Calculated properties

We ran DLPNO-CCSD(T)/CBS//B3LYP-D4 plus ωB97M-V/SMD solvation on the silicon nitride wet-etch step in which H2O cleaves the Si-N bond of the model cluster Si(NH2)3-NH2 in aqueous solution (associative pathway in pure water, 4 extra explicit H2O) (remark: this method missed its lab check; the change with temperature is unreliable; ωB97M-V's Si-N barriers are far below those from measured etch rates) and found that its log10 of the pseudo-first-order Eyring rate constant per bond in s⁻¹ at 80 °C in pure water is -1.1 and its log10 of the pseudo-first-order Eyring rate constant per bond in s⁻¹ at 160 °C in pure water is -0.2. When Si-O bond cleavage in Si(OH)2F-OH by H2F3⁻ in aqueous solution (1 M etchant, 3 more waters treated explicitly, associative channel) is calculated with DLPNO-CCSD(T)/CBS//B3LYP-D4 plus ωB97M-V/SMD solvation (remark: this method missed its lab check; the change with temperature is unreliable), the lg(k/s⁻¹) per bond from Eyring theory at 80 °C and c(etchant) = 1 mol/L is 6.2.